Computed values

Within DFT (LDA), AgBr5Mg2 (Cmcm) is found to have an enthalpy of formation of -1.33 eV atom⁻¹.
K2NiH4 (I4/mmm) was studied in DFT (LDA), where its enthalpy of formation equals -0.28 eV atom⁻¹.
In2S5Sc2Se (Cm) was studied in rev-vdW-DF2, where its enthalpy of formation equals -1.29 eV atom⁻¹.
Within DFT-HSE06, SrCaRuH6 (F-43m) is found to have an enthalpy of formation of -0.71 eV atom⁻¹.